Crystal & Symmetry & Functional & Result & lab value \\
\hline
cubic Ac$_{2}$Ce$_{2}$O$_{7}$ & Fd$\bar{3}$m & r²SCAN & density 7.60 g/cm³; energy above competing phases -28 meV/atom; cohesive energy 6.86 eV/atom & - \\
Au2PdSm & Pmn21 & r²SCAN & density 13.84 g/cm³; energy above competing phases 16 meV/atom; states at Fermi level 0.30 per eV per atom & - \\
tetragonal Sn$_{7}$HgF$_{32}$ & P4/mmm & optB86b-vdW & density 5.02 g/cm³; energy above competing phases 23 meV/atom & - \\
orthorhombic Al$_{2}$NiY & Cmcm & r²SCAN & density 4.72 g/cm³; energy above competing phases -39 meV/atom; cohesive energy 4.67 eV/atom; states at Fermi level 0.38 per eV per atom & - \\
GaZrTe & P4/nmm & r2SCAN+rVV10 & density 7.35 g/cm³; energy above competing phases 64 meV/atom; cohesive energy 4.64 eV/atom; states at Fermi level 0.42 per eV per atom & - \\
orthorhombic GaRuAc$_{2}$ & Pmmn & r2SCAN+rVV10 & density 9.23 g/cm³; energy above competing phases 0 meV/atom; cohesive energy 4.73 eV/atom; states at Fermi level 0.76 per eV per atom & - \\
CaBPO5 & P3121 & r²SCAN & density 3.16 g/cm³; energy above competing phases -7 meV/atom; cohesive energy 6.11 eV/atom & density 3.106 g/cm³ (hexagonal) \\
Ba2CuAu & Amm2 & GGA-PBE & density 6.57 g/cm³; energy above competing phases 26 meV/atom; cohesive energy 2.97 eV/atom; states at Fermi level 0.75 per eV per atom & - \\
L12 YPt3 & Pm-3m & r²SCAN & density 16.28 g/cm³; energy above competing phases -78 meV/atom; cohesive energy 6.35 eV/atom; states at Fermi level 0.72 per eV per atom & - \\
tetragonal Hf$_{2}$Ge$_{3}$Sb & P4mm & r²SCAN & density 9.82 g/cm³; energy above competing phases 103 meV/atom; cohesive energy 4.89 eV/atom; states at Fermi level 0.40 per eV per atom & - \\
hexagonal scandium polonide & P6$_{3}$/mmc & r2SCAN+rVV10 & density 7.59 g/cm³; energy above competing phases 4 meV/atom; cohesive energy 4.31 eV/atom; states at Fermi level 0.68 per eV per atom & - \\
orthorhombic Cu$_{2}$Ir$_{4}$B$_{3}$ & Immm & r²SCAN & density 14.77 g/cm³; energy above competing phases 48 meV/atom; cohesive energy 6.24 eV/atom; states at Fermi level 0.26 per eV per atom & - \\
monoclinic C$_{11}$H$_{6}$O$_{10}$ & P2$_{1}$/c & r²SCAN & density 1.55 g/cm³; energy above competing phases 91 meV/atom; cohesive energy 5.46 eV/atom & - \\
tetragonal RhLaGe$_{3}$ & I4mm & r²SCAN & density 7.68 g/cm³; energy above competing phases -55 meV/atom; cohesive energy 5.00 eV/atom; states at Fermi level 0.32 per eV per atom & - \\
cubic Ir$_{2}$ZnSe$_{4}$ & Fd$\bar{3}$m & r²SCAN & density 8.79 g/cm³; energy above competing phases 25 meV/atom; cohesive energy 4.18 eV/atom & - \\
monoclinic BPSe$_{2}$S$_{2}$ & C2 & r2SCAN+rVV10 & density 3.54 g/cm³; cohesive energy 3.81 eV/atom & - \\
Zr2Sn2C & P-3m1 & r²SCAN & density 7.11 g/cm³; energy above competing phases 224 meV/atom; cohesive energy 5.58 eV/atom; states at Fermi level 0.88 per eV per atom & - \\
B2 ZrRu & Pm-3m & GGA-PBE & density 9.14 g/cm³; energy above competing phases -280 meV/atom; cohesive energy 7.13 eV/atom; states at Fermi level 0.27 per eV per atom & - \\
NdRh2Si2 & I4/mmm & r²SCAN & density 7.97 g/cm³; energy above competing phases -88 meV/atom; states at Fermi level 0.50 per eV per atom & - \\
orthorhombic Ru$_{2}$Sc$_{4}$BaSb & Cmcm & GGA-PBE & density 5.46 g/cm³; energy above competing phases -54 meV/atom; cohesive energy 4.99 eV/atom; states at Fermi level 0.53 per eV per atom & - \\
cubic InTl$_{2}$LiCl$_{6}$ & Fm$\bar{3}$m & r2SCAN+rVV10 & density 4.96 g/cm³; energy above competing phases 6 meV/atom; cohesive energy 3.20 eV/atom & - \\
orthorhombic Au$_{2}$RhHf & Pmmn & r²SCAN & density 16.64 g/cm³; energy above competing phases 10 meV/atom; cohesive energy 5.29 eV/atom; states at Fermi level 0.46 per eV per atom & - \\
hexagonal BiBaNa & P$\bar{6}$2m & r2SCAN+rVV10 & density 5.61 g/cm³; energy above competing phases -80 meV/atom; cohesive energy 2.94 eV/atom & - \\
tetragonal SnLaKO$_{4}$ & P$\bar{4}$2$_{1}$m & r²SCAN & density 5.52 g/cm³; cohesive energy 5.26 eV/atom & - \\